Calculations on BH2 adsorbed on the Ni (111) facet with r²SCAN+rVV10//rev-vdW-DF2 (remark: the same calculation in rev-vdW-DF2 missed its lab check) yield a formation energy (reference species: BH3(g), H2(g)) of -1.86 eV.
With HISS, we obtain for self-trapped holes (a peroxide at charge +2) in amorphous In-Zn oxide (In:Zn = 2:1) (on atoms within a few Å of an O site at the top of the valence band, originally bonded to Zn at 1.91 Å, Zn at 2.13 Å, In at 2.14 Å, In at 2.18 Å, Fermi level at the conduction band minimum, against the perfect film) (remark: a learned potential made the glass; not checked against measurements, and a related check on crystals missed; one site in one model; includes a lasting rearrangement of the glass) a defect formation energy E^f[X^q] for q = +2 of 2.73 eV.
Calculations on the reaction AlH3(N(CH3)3)* → AlH3* + N(CH3)3* on Ir(111) precovered with 11.6 F per nm² (1.03 nm² cell) with r²SCAN+rVV10//rev-vdW-DF2 (remark: the same calculation in rev-vdW-DF2 missed its lab check on clean surfaces' barriers; only an estimate, as no saddle converged; the clean surface's value is doubtful) yield a transition-state energy relative to that on the clean surface, both referenced to the gas phase of -1.05 eV.
With ωB97M-V//ωB97X-D3(BJ), we obtain for the gas-phase formation of WH(O)F3 and AlH2F from WOF4 and AlH3 via ligand exchange (remark: not checked against measurements) a heat of reaction ΔH at 298 K of -56.8 kJ mol⁻¹, a Gibbs free energy of the products relative to the reactants at 100 °C and 1 bar of -67.8 kJ mol⁻¹, a Gibbs free energy of the products relative to the reactants at 200 °C and 1 bar of -70.7 kJ mol⁻¹, a Gibbs free energy of the products relative to the reactants at 300 °C and 1 bar of -73.5 kJ mol⁻¹ and a Gibbs free energy of the products relative to the reactants at 400 °C and 1 bar of -76.4 kJ mol⁻¹.
Calculations on Si DB with Si_2O backbonding near the Al2O3/Si(001) interface (0.6 Å into the Si from interface 2, the lower (001) face of Si against Al2O3, total charge 0, reaction: Si-H → bare Si + H in a nearby bond) with DFT-r2SCAN (remark: one path at one site in one model; only H's modes are counted; the same calculation in HSE06 missed its lab check) yield a forward-barrier shift from zero-point motion with hydrogen of -0.066 eV, a ΔZPE of the forward barrier for D of -0.047 eV, a change in reverse barrier height due to zero-point energy, H case of -0.052 eV, a change in reverse barrier height due to zero-point energy, D case of -0.037 eV, a reaction ZPE change, products minus reactants, with ¹H of -0.014 eV and a zero-point energy correction to the reaction energy, with deuterium of -0.010 eV.
Calculations on the Sb_B defect in h-boron nitride (in the growth that favours it most, with chemical potentials relative to the elements of 0 eV for Sb and -1.77 eV for B) with r²SCAN+rVV10 with HSE06 band edges (remark: not converged with the cell's size; an unsure finite-size correction; not checked against measurements) yield a ΔE_f(q = +2) with the Fermi energy at the VBM of 3.91 eV and a ΔE_f(q = -3) with the Fermi energy at the VBM of 20.92 eV.
With harmonic transition-state theory on RPBE//rev-vdW-DF2, we obtain for decomposition of surface-bound CH3C(CH3)CH3 to CH3C(CH2)CH3* and H* on Ru/Si-terminated CsCl-type RuSi (110) a log10 of the rate constant of the forward reaction in s⁻¹ at 200 °C of 10.8, a log10 of the rate constant of the forward reaction in s⁻¹ at 300 °C of 11.3, a log10 of the rate constant of the forward reaction in s⁻¹ at 400 °C of 11.8 and a log10 k_b (s⁻¹ per site, unit coverages) at 300 °C of 11.8.
With RPBE//r²SCAN+rVV10, we obtain for the reaction O-H* + AlCl3 → O-AlCl2* + HCl (first ligand exchange) on OH/H-terminated Si(100)-(2×1) (one of each per dimer, all OH on the same side of the dimer row) (1.18 nm² cell) (remark: r2SCAN+rVV10 missed its lab check on barriers) an E_a (from the adsorbed state) of 0.77 eV, an energy of the transition state with respect to the infinitely separated reactants of -0.03 eV and an E_a,rev (from adsorbed products) of 0.48 eV.
Calculations on the aqueous cleavage of the B-N bond of B(OH)2-NHB(NH2)2 (a cluster model of boron nitride) by F⁻ (3 further explicit waters, etchant at 1 mol/L, associative path) with LC-ωPBE-D3(BJ)/SMD//B3LYP-D4 (remark: this method missed its lab check) yield a Gibbs free energy of association of the separated reactants into the reactant complex at 25 °C of 29.8 kJ mol⁻¹, a Gibbs energy of activation Δ‡G for TS1 measured from the isolated reactants (formation of the B-F bond, 25 °C) of 77.6 kJ mol⁻¹, a relative free energy ΔG of the adduct IM1 at 25 °C (separated reactants taken as zero) of 54.0 kJ mol⁻¹, a Gibbs energy ΔG of transition state 2 (transfer of hydrogen) relative to the infinitely separated reactants at 25 °C of 71.2 kJ mol⁻¹, a Gibbs free energy change from the separated reactants to the second intermediate, an adduct, at 25 °C of 63.3 kJ mol⁻¹ and a free energy of the H-transfer transition state TS3 relative to the isolated reactants at 25 °C of 70.0 kJ mol⁻¹.
With HSE06 on r²SCAN geometries, we obtain for an In atom (bonded to 5 O; 3.67 Å from the defect) at an O vacancy (charge 0; the missing O was bonded to 2 In and 1 Zn; nearest metals In at 1.3 Å, In at 2.2 Å, Zn at 2.8 Å, Ga at 3.2 Å and In at 3.5 Å) in amorphous InGaZnO_x (In/Ga/Zn molar ratio 3/1/1) (remark: such values missed their lab check, which had only other elements; a learned potential made the glass; includes a lasting rearrangement of the glass) a C_Q(¹¹⁵In) of -291 MHz.
Calculations on wurtzite-type AlN with lutetium substituted on 4.17% of the cation sites (stress-free, one quasi-random Al46Lu2N48 cell) with DFT-HSE06 (remark: the same calculation in r2SCAN+rVV10 missed its lab check) yield an ε_∞ perpendicular to c of 4.23 and an electronic contribution-only relative permittivity ε_∞,33, 3 ∥ c of 4.40.
With r²SCAN+rVV10, we obtain for a freestanding polar orthorhombic (Pmn2_1) HfO2 (101) slab with 6 cation layers (indexed on a 3.4 × 5.1 × 3.8 Å cell, with 1 × (F⁻ added on the positive face and O replaced by F on the negative face) per 26 Å² cell) (remark: not checked against measurements; it may have no barrier to the lower form; only metastable) an effective CN in cation plane 1, counted from the surface toward which the polarization points of 5.4, an effective CN in cation plane 2, counted from the surface toward which the polarization points of 6.8, an effective CN in cation plane 3, counted from the surface toward which the polarization points of 6.7, an effective CN in cation plane 4, counted from the surface toward which the polarization points of 6.8, an effective CN in cation plane 5, counted from the surface toward which the polarization points of 6.8 and an effective CN in cation plane 6, counted from the surface toward which the polarization points of 5.8.
With r²SCAN+rVV10 on rev-vdW-DF2 geometries, we obtain for an ordered monolayer of the thiol C10H5F17S (R-SH → RS* + ½ H2, R = 1H,1H,2H,2H-perfluorodecyl) on bare Ta(110) surface (remark: this kind of calculation missed its lab check) a grafting density σ with minimum energy per molecule (σ = 2.61, 3.26 or 3.72) of 3.26 molecules/nm².
Calculations on V_O near the a-HfO2/a-InGa3Zn2O8 interface (2.0 Å into the amorphous HfO2 from interface 1, total charge +1, reaction: H in the O vacancy → the vacancy + H on a nearby anion) with DFT-r2SCAN (remark: one path at one site in one model; may include a change elsewhere in the stack; the products have a lower arrangement; not checked against measurements) yield a reverse barrier of 0.19 eV and an energy of reaction (final minus initial state) of 1.41 eV.
With DD-r²SCAN, we obtain for the Mg_Al defect in θ-aluminium oxide (in its lowest form at each charge) (remark: not checked against measurements) a relaxation volume of the defect with charge +1, electron chemical potential at the VBM of 7.6 Å3 and a charge-state +1 relaxation volume, Fermi level pinned to the conduction band edge of 14.8 Å3.
Calculations on the surface dissociation step TiH(NH2)F* + * → Ti(NH2)F* + H* on N/Ti-terminated TiN(100) with RPBE//rev-vdW-DF2 (remark: this method puts whole depositions too far uphill) yield a surface reaction energy ΔE, each adsorbate in its own cell of 0.78 eV.
With r²SCAN-D4//ωB97X-D3(BJ), we obtain for the homogeneous gas-phase protolytic reaction between IrCl3 and CH3OH producing Ir(CH3O)Cl2 and HCl (remark: the same calculation in ωB97M-V missed its lab check on transition metals' reaction enthalpies; a ground state's spin is unsure; strong spin-orbit coupling is left out) a heat of reaction ΔH at 298 K of 24.2 kJ mol⁻¹.
Calculations on vacancy-assisted Al migration in hexagonal niobium mononitride (NbN) [P-6m2] (on N's site, paired with a vacancy of N) with optB86b-vdW on r²SCAN geometries (remark: the same calculation in r2SCAN missed its lab check; an upper bound) yield an E_a for diffusion at constant c_v of 2.66 eV.
With rev-vdW-DF2, we obtain for the reaction Al(Me-amd)(CH3)* → Al(CH3)* + Me-amd* on Rh(111) (Me-amd: N,N'-dimethylacetamidinate) an Al–N distance in the transition state, breaking bond of 2.65 angstrom, a magnitude of the TS imaginary frequency with the slab atoms held fixed of 132 cm^-1, a net Bader charge of the adsorbate at the transition state of 0.90 e and a zero-point vibrational energy correction to the forward reaction barrier of 0.00 eV.
With a collision-limit estimate on ωB97M-V//PBE0-D3(BJ) with Lindemann falloff, we obtain for the gas-phase reaction Al(CH3CH(CH3)O)(CH3)2 → Al(CH3CH(CH3)O)(CH3) + CH3 (remark: not checked against measurements) a lg(k_upper / s⁻¹) at 300 °C, 100 Pa of N2 of -14.5.
With transition-state theory on ωB97M(2)//PBE0-D3(BJ), we obtain for the gas-phase reaction Ta(iPr)Cl4 → TaHCl4 + propene (remark: not checked against measurements; the saddle lies below the separated products) a log10 k∞ (s⁻¹) at 200 °C of 1.6, a log10 k∞ (s⁻¹) at 300 °C of 3.6 and a log10 k∞ (s⁻¹) at 400 °C of 4.9.
With DFT-r2SCAN, we obtain for As on N's site next to a vacancy of N in wurtzite GaN [P63mc] (in its lowest form at each charge) (remark: not checked against measurements) a relaxation volume of the defect with charge -1, electron chemical potential at the VBM of 15.2 Å3, a charge-state -1 relaxation volume, Fermi level pinned to the conduction band edge of 9.5 Å3, a sensitivity of the defect formation energy to biaxial tensile strain in the (001) plane, charge state -1, electron chemical potential at the VBM of -195 meV/%, a dE_f/dε for uniaxial stress ∥ [100] (ε > 0 in tension, q = -1, E_F = E_VBM, min. over orientations) of -115 meV/% and a formation energy change per unit tensile strain under [100] uniaxial stress, highest value over orientations, q = -1, E_F at the valence band maximum of 33 meV/%.
Calculations on the aqueous In(OH)2(H2O)-NHIn(OH)2(H2O) + HCl reaction (In–N cleavage, InN cluster model) (3 further explicit waters, etchant at 1 mol/L, its parts already together, a path on which the metal first binds the new group) with LC-ωPBE-D3(BJ)/SMD//B3LYP-D4 (remark: this method missed its lab check; the metal has fewer neighbors than in many solids, so may react far more easily than its film; the metal may hold too few waters; ωB97M-V's barriers on metals are below measured ones; forms with a further bridge, which can be much lower, were left out) yield a ΔG‡ at 25 °C (maximum rise in G from the reactants or any prior minimum) of 60.1 kJ mol⁻¹ and a log10 of the pseudo-first-order Eyring rate constant per bond in s⁻¹ at 25 °C and 1 mol/L preassociated etchant of 2.3.
Calculations on the model's 5 W atoms bonded to ten W and one Hf in the electrode in a stack of a-HfO2 between tungsten (110) contacts with PBEsol on r²SCAN geometries (remark: atoms' shifts narrowly missed their lab check; one small model of the interface; the stack has a lower, rebuilt form) yield a mean initial-state W 4f CLS relative to the average BE in the electrode interior of -0.30 eV, a minimum initial-state W 4f core-level shift relative to the mean line inside the electrode of -0.48 eV and a maximum initial-state ΔE_B(W 4f) relative to the mean E_B inside the electrode of 0.00 eV.
Calculations on the gas-phase reaction e + ScI2(OH) → ScI(OH) + I⁺ + 2e with CCSD(T)//ωB97X-D3(BJ) (remark: not checked against measurements; includes a large, rough spin-orbit shift) yield a 0 K thermochemical threshold energy of 14.06 eV.
With transition-state theory on r²SCAN-D4//PBE0-D3(BJ), we obtain for the gas-phase reaction Ta(NtBu)(NEt2)3 + HF → Ta(NtBu)F(NEt2)2 + HNEt2 (remark: not checked against measurements; the reactants first form a complex; the barrier from the reactants' complex may be much higher) a log10 of the effective first-order rate constant in s⁻¹ for 100 Pa of coreactant at 200 °C of 6.6, a log10 of the effective first-order rate constant in s⁻¹ for 100 Pa of coreactant at 300 °C of 5.8 and a log10 of the effective first-order rate constant in s⁻¹ for 100 Pa of coreactant at 400 °C of 5.3.
With ωB97M-V//ωB97X-D3(BJ), we obtain for the gas-phase DI process e⁻ + BH3(AsH3) → 2e⁻ + BH3⁺ + AsH3 (remark: not checked against measurements) a 0 K thermochemical threshold energy of 12.48 eV.
Calculations on Sc-doped m-HfO2 (P21/c), 6.25 cat% Sc, with 1.56% compensating O vacancies (clamped to the polar phase's (001) plane at +2% biaxial strain, in its own lowest orientation, one quasi-random Hf30Sc2O63 cell) with HSE06 on r²SCAN+rVV10 geometries (remark: not checked against measurements) yield a calculated band gap (counting any defect levels) of 5.19 eV.
Calculations on the loss of O⁻ from OCH3 on gas-phase electron attachment to leave neutral CH3 (parent molecule: methoxy radical) with ωB97M-V//ωB97X-D3(BJ) (remark: not checked against measurements) yield a 0 K thermochemical threshold energy of 2.47 eV.
With scalar-relativistic Hartree-Fock, we obtain for the Cd + Ba system (two neutral atoms in free space) (lowest electronic state found, relative to the separate atoms) (remark: not checked against measurements) an interaction energy at a separation of 0.8 Å of 754.9 eV, an interaction energy at a separation of 0.9 Å of 478.8 eV, an interaction energy at a separation of 1 Å of 303.8 eV, an interaction energy at a separation of 1.1 Å of 195.7 eV, an interaction energy at a separation of 1.2 Å of 129.3 eV and an interaction energy at a separation of 1.3 Å of 87.74 eV.
With HSE06 (relaxed in HSE06) + transition-state theory with r²SCAN prefactors, we obtain for O-vacancy defect in amorphous InGaZnO4 (168-atom sample no. 6) (remark: a learned potential made the glass; not checked against measurements) a log10 of the defect diffusion coefficient in cm²/s at 100 °C, with the Fermi level at the CBM and trapping at charge 0 of -19.7, a log10 of the defect diffusion coefficient in cm²/s at 200 °C, with the Fermi level at the CBM and trapping at charge 0 of -15.7, a log10 of the defect diffusion coefficient in cm²/s at 300 °C, with the Fermi level at the CBM and trapping at charge 0 of -13.3 and a log10 of the defect diffusion coefficient in cm²/s at 400 °C, with the Fermi level at the CBM and trapping at charge 0 of -11.6.
With DFT-r2SCAN, we obtain for Al at the Σ13 (431)[-111] STGB in bcc Mo (substituting for Mo 1.7 Å from the boundary plane, one solute atom per 1.01 nm²) (remark: this method missed its lab check) an E_seg relative to a substitutional site in bulk Mo (negative if bound) of 0.07 eV.